DFT results

Within PBE0-D3(BJ) on r2SCAN+rVV10 geometries, the reaction Zn-O + NH3 → Zn-NH2 + H-O of one molecule with one Zn-O bond in amorphous phase of InGaZnO4 (at a representative 1.97 Å Zn–O bond, attacked Zn coordinated by 5 O, leaving O by 1 Zn and 3 In at 92°, 115° and 139° to the bond) (remark: a learned potential made the glass) is found to have a computed gap of the cell at Γ (before the molecule comes) of 3.34 eV and a computed gap of the cell at Γ (with the molecule beside it, before it reacts) of 3.23 eV.

Within PBE0-D3(BJ) on r2SCAN+rVV10 geometries, the reaction Si-CH3 + HBr → Si-Br + CH4 of one molecule with one Si-CH3 bond in porous organosilicate glass (SiCOH) with a CH3:Si ratio of 2:3 (Si27C18O45H54 model) (single site chosen for a low-energy transition state: bond length 1.84 Å, Si under attack with 3 O and 1 C neighbors, departing C with 3 H and 1 Si neighbors and angles to the bond of 111°, 111° and 112°) (remark: the glass is a bond-switching model) is found to have a computed gap of the cell at Γ (before the molecule comes) of 7.70 eV, a computed gap of the cell at Γ (with the molecule beside it, before it reacts) of 7.35 eV, a computed gap of the cell at Γ (at the transition state) of 5.58 eV and a computed gap of the cell at Γ (in the product) of 7.53 eV.

Within PBE0-D3(BJ) on r2SCAN+rVV10 geometries, the reaction Ti-O + NH3 → Ti-NH2 + H-O of one molecule with one Ti-O bond in amorphous phase of SrTiO3 (at one 1.92 Å bond picked as typical, with the attacked Ti bonded to 5 O, and the leaving O to 3 Ti and 2 Sr at angles of 84°, 92°, 102° and 114° to the bond) (remark: a learned potential made the glass) is found to have a computed gap of the cell at Γ (before the molecule comes) of 5.25 eV and a computed gap of the cell at Γ (with the molecule beside it, before it reacts) of 5.30 eV.

Within r2SCAN+rVV10, the reaction Si-N + HBr → Si-Br + H-N of one molecule with one Si-N bond in amorphous Hf2Si2O5N2 (at one 1.69 Å bond picked for a low transition state, with the attacked Si bonded to 3 O and 1 N, and the leaving N to 1 Si and 3 Hf at angles of 95°, 97° and 138° to the bond) (remark: a learned potential made the glass) is found to have a computed gap of the cell at Γ (before the molecule comes) of 3.23 eV.

Within PBE0-D3(BJ) on r2SCAN+rVV10 geometries, the reaction Ge-Se + NH3 → Ge-NH2 + H-Se of one molecule with one Ge-Se bond in amorphous phase of GeSe2 (one representative site, d(Ge–Se) = 2.4 Å, ∠Ge–Se–Ge = 101°, attacked Ge bound to 4 Se, leaving Se to 2 Ge) (remark: a learned potential made the glass; the highest of 2 saddles; a higher saddle may lie on the way) is found to have a computed gap of the cell at Γ (at the transition state) of 2.28 eV.

The reaction Sn-O + HCl → Sn-Cl + H-O of one molecule with one Sn-O bond in amorphous phase of SnO2 (for one representative 2.07 Å Sn–O bond, attacked Sn coordinated by 5 O, leaving O by 3 Sn, at 113° and 128° to the breaking bond) was studied in PBE0-D3(BJ) on r2SCAN+rVV10 geometries (remark: a learned potential made the glass; the molecule falls apart with no barrier; the attacked bond doesn't fully break), where its computed gap of the cell at Γ (in the product) equals 2.74 eV.

Within r2SCAN+rVV10, the reaction As-Se + HF → As-F + H-Se of one molecule with one As-Se bond in amorphous phase of As2Se3 (one site chosen for a low-lying TS, d(As–Se) = 2.41 Å, ∠As–Se–As = 89°, 3 Se on the attacked As, 2 As on the leaving Se) (remark: a learned potential made the glass) is found to have a computed gap of the cell at Γ (before the molecule comes) of 1.42 eV, a computed gap of the cell at Γ (with the molecule beside it, before it reacts) of 1.41 eV, a computed gap of the cell at Γ (at the transition state) of 1.33 eV and a computed gap of the cell at Γ (in the product) of 1.40 eV.

Within PBE0-D3(BJ) on r2SCAN+rVV10 geometries, the reaction Si-O + H2 → Si-H + H-O of one molecule with one Si-O bond in amorphous phase of La2Si2O7 (at one typical 1.61 Å bond of the attacked SiO4 unit, leaving O shared by 1 Si and 2 La, its other bonds at 100° and 143° to this one) (remark: a learned potential made the glass; the attacked bond doesn't fully break) is found to have a computed gap of the cell at Γ (at the transition state) of 5.80 eV and a computed gap of the cell at Γ (in the product) of 6.57 eV.

The reaction W-O + HCl → W-Cl + H-O of one molecule with one W-O bond in amorphous WO3 (at one 1.81 Å bond picked as typical, with the attacked W bonded to 4 O, and the leaving O to 2 W at an angle of 124° to the bond) was studied in PBE0-D3(BJ) on r2SCAN+rVV10 geometries (remark: a learned potential made the glass; its cells are open ones, with large voids), where its computed gap of the cell at Γ (before the molecule comes) equals 4.34 eV and its computed gap of the cell at Γ (with the molecule beside it, before it reacts) equals 4.32 eV.

The reaction Si-O + CH3OH → Si-OCH3 + H-O of one molecule with one Si-O bond in Si28B6P4O75 glass (a borophosphosilicate with Si, B and P in the atomic proportions 14:3:2) (at one 1.66 Å bond selected for a low transition-state energy, attacked Si coordinated by 4 O, leaving O by 1 P and 1 Si, Si–O–P angle 123°) was studied in PBE0-D3(BJ) on r2SCAN+rVV10 geometries (remark: the glass is a bond-switching model; a higher saddle may lie on the way), where its computed gap of the cell at Γ (at the transition state) equals 7.58 eV.

The reaction Ca-O + HF → Ca-F + H-O of one molecule with one Ca-O bond in amorphous CaMgSi2O6 (at one 2.31 Å bond picked for a low transition state, with the attacked Ca bonded to 6 O, and the leaving O to 1 Si and 2 Ca at angles of 108° and 132° to the bond) was studied in PBE0-D3(BJ) on r2SCAN+rVV10 geometries (remark: a learned potential made the glass), where its computed gap of the cell at Γ (before the molecule comes) equals 6.39 eV.

The reaction Ge-S + H2S → Ge-SH + H-S of one molecule with one Ge-S bond in amorphous GeS2 (at one 2.14 Å bond picked for a low transition state, with the attacked Ge bonded to 3 S, and the leaving S to 2 Ge at an angle of 100° to the bond) was studied in PBE0-D3(BJ) on r2SCAN+rVV10 geometries (remark: a learned potential made the glass; the attacked bond doesn't fully break), where its computed gap of the cell at Γ (at the transition state) equals 3.12 eV and its computed gap of the cell at Γ (in the product) equals 2.96 eV.